Computed values

| crystal | case | functional | remark | ΔE<sub>r</sub> averaged over coverage from 0 to this value [eV] | ΔE<sub>r</sub> averaged over the coverage interval starting at 5.7 nm⁻² and ending at this coverage [eV] |
|---|---|---|---|---|---|
| (0001)-oriented GaN with OH (θ = 0.75) and H<sub>2</sub>O (θ = 0.25) preadsorbed on separate top Ga atoms, plus HF adsorbed at an areal density of 7.6 × 10¹⁴ cm⁻² | reaction HF(g) → HF(surface, split or whole), 1.05 nm² cell | rev-vdW-DF2//r2SCAN+rVV10 | not checked against measurements; a rebuilt layer, which a real surface needn't reach; the polar slab has an unscreened field; the starting surface has a lower form | -1.13 | -1.08 |